First-principles data

[GW (G0W0@r2SCAN)] GaMg2CuSe4 (I-42m): calculated band gap Eg = 2.41 eV
[r2SCAN + spin-orbit coupling] RuCo6Mn5 (Cmmm): orbital magnetic moment of ruthenium with spins along the b axis = 0.013 Bohr magnetons, m_orb(Ru) for M ∥ c = 0.009 Bohr magnetons
[DFT (r2SCAN)] RbAuN12 (C2/c): Au quadrupolar coupling magnitude = 246 MHz, highest Au NQR frequency = 123 MHz
[DFT (r2SCAN)] AuCuCa (P-6m2), 197Au Mössbauer spectrum: nuclear quadrupole splitting of Au = 2.48 mm/s, principal EFG component Vzz at the Au site = 23.4 ×10²¹ V/m², EFG asymmetry parameter η at the Au site = 0.00
[DFT (r2SCAN)] Ga6Au2Pt (Immm): principal EFG component Vzz at the Pt site = 1.61 ×10²¹ V/m², EFG asymmetry parameter η at the Pt site = 0.70, principal EFG component Vzz at the Au site = -0.98 ×10²¹ V/m², EFG asymmetry parameter η at the Au site = 0.87, Au quadrupolar coupling magnitude = 12.9 MHz, highest Au NQR frequency = 7.23 MHz
[r2SCAN + spin-orbit coupling] SrYAgTe2S (Cmcm) (remark: The undoped crystal's own electrons and holes change the coefficient by 10 μV/K or more up to 10¹⁸ per cm³ at 900 K, and the second set's often at heavier doping and lower temperature too. Those values hang on the gap, and on giving electrons and holes the same relaxation time. r2SCAN usually makes a gap too narrow. HSE06 gives these bands a gap of 1.39 eV): intrinsic Seebeck coefficient along the a axis at 600 K = 5 uV/K
[r2SCAN+rVV10] HgAsP (C2): arithmetic mean of the phonon frequencies = 153 cm-1, Debye temperature from the mean lattice vibrational frequency = 294 K, max. phononic bandgap width = 92 cm-1, E_ZPE = 28.5 meV/atom, cv at 298 K = 0.228 kJ/(kg K)
[r2SCAN + spin-orbit coupling] NiCo2Cr (R-3m): magnetocrystalline anisotropy K = 0.55 MJ/m³, magnetocrystalline energy = 0.051 meV per magnetic atom
[r2SCAN+rVV10] I-42d MgGeAs2(110) on P21/c La2Si2O7(001): interfacial dipole energy = 0.65 eV
[DFT (r2SCAN)] PdLi (P-6m2): visible light transmittance of a 10 nm film = 34 %
[DFT (r2SCAN)] PtPd3Sr2Ge4 (P-4m2): principal EFG component Vzz at the Pt site = 6.75 ×10²¹ V/m², EFG asymmetry parameter η at the Pt site = 0.00
[r2SCAN with HSE06 band edges] HfMg2O4 (C2/m), point defect Hf_{Mg} (remark: further charges may be stable): FWHM at room temperature of the luminescence from hole capture by a centre of charge +1 = 0.78 eV